The ligand transfer O* + COCl2 → O-COCl* + Cl*, which hands Cl to a top Hf atom (originally bonded to 6 O) on m-HfO<sub>2</sub>(-111), clean surface (simulation cell with a 1.31 nm² cross-section parallel to the surface) was studied in r2SCAN+rVV10 (remark: the saddle may be that of another motion), where its net Bader charge on the reacting Hf atom at the saddle point equals 2.70 e, its net Bader charge on the reacting O atom at the saddle point equals -1.24 e, its net Bader charge on the reacting C atom at the saddle point equals 1.41 e and its net Bader charge on the reacting Cl atom at the saddle point equals -0.16 e.